Calculated properties

r2SCAN+rVV10 run on vacuum-separated Hf₀.₅Zr₀.₅O₂ (101) slab containing 5 cation planes and constructed from the tetragonal structure (space group P42/nmc), top and bottom each with 1 extra O as peroxide per 45 Å² cell, alternating atomic layers of Hf and Zr, (hkl) in the 3.6 × 3.6 × 5.2 Å setting (remark: not checked against measurements; rough) finished: triplet energy relative to the singlet = 3.3 eV
r2SCAN+rVV10 run on freestanding (001)-oriented ZrO₂ thin film 6 cation layers thick, cut from the ferroelectric orthorhombic Pca2_1 phase, polar axis: c, cell area: 27 Å², HF uptake: 1 per face per cell, face labels: as-cut polarization (remark: not checked against measurements; the film left that phase as it relaxed, and what it became depends on the search; rough) finished: triplet energy relative to the singlet = 4.6 eV
r2SCAN+rVV10 run on slab model of the monoclinic HfO₂ (001) surface (P21/c, free-standing, 6 cation layers), 2 O adsorbed as peroxide per 26 Å² cell on each surface (remark: not checked against measurements; rough) finished: triplet energy relative to the singlet = 3.1 eV
r2SCAN+rVV10 run on (110) slab in vacuum with 3 cation layers cleaved from bulk rock-salt GaN (space group Fm-3m), clean surface (remark: not checked against measurements; unsure, as the film's gap is nearly or fully closed in r2SCAN+rVV10; rough) finished: triplet energy relative to the singlet = 0.9 eV
r2SCAN+rVV10 run on free-standing brookite TiO₂ nanosheet with (001) faces and 6 cation layers, atomic oxygen chemisorbed as peroxide, 2 per side in each 50 Å² surface cell, axes of the 9.2 × 5.4 × 5.1 Å cell (remark: not checked against measurements; rough) finished: triplet energy relative to the singlet = 2.5 eV
r2SCAN+rVV10 run on (0001)-cut slab of B4 (wurtzite, P63mc) ZnO with 3 cationic layers and vacuum on both sides, 2×2 cell, with 1 × (O²⁻ added on the positive face and O²⁻ taken off on the negative face) per 36 Å² cell (remark: not checked against measurements; rough) finished: triplet energy relative to the singlet = 2.0 eV
r2SCAN+rVV10 run on β-Ga₂O₃ film (C2/m phase, (100) orientation, free-standing, 6 cation layers), indexed on a 12.2 × 3.0 × 5.8 Å cell, 2×1 cell, with 1 × (O added as a peroxide) on each face per 35 Å² cell (remark: not checked against measurements; rough) finished: triplet energy relative to the singlet = 3.5 eV